crystal; system; method; remark; result
amorphous SiO₂ surface with an OH density of 4.1 nm⁻²; "reaction [C2H3O2]* + Ru(acac)3 → acac* + [C2H3O2]Ru(acac)2 (Ru(acac)3 = tris(acetylacetonato)ruthenium) at a full inhibitor layer of acetic acid (bound by AcOH + OH* → C2H3O2* + H2O; 3.4 per nm²), less one molecule per cell,, 1.45 nm² supercell, gas pressure 10 Pa"; transition-state theory on rev-vdW-DF2//r²SCAN+rVV10; "not checked against measurements; crowded by its periodic images; one patch of a glass that a learned potential made; the slab has a lower form; with estimated vibrations"; log10 of the forward rate constant from the adsorbed state (s⁻¹) at 250 °C -10.6
amorphous HfO₂ surface with an OH density of 6.7 nm⁻²; "reaction O-[C3H9Si]* + InCp → O-In* + [C3H9Si]C5H5 (InCp = (cyclopentadienyl)indium) at a full inhibitor layer of (dimethylamino)trimethylsilane (bound by SiMe3(NMe2) + H* → SiC3H9* + C2H7N; 2.5 per nm²), cell footprint 1.19 nm²"; optB88-vdW//r²SCAN+rVV10; "not checked against measurements; one patch of a glass that a learned potential made"; "ΔE_r for forming the adsorbed products from the non-interacting reactants 0.26 eV; E(separated products) − E(separated reactants) 0.75 eV"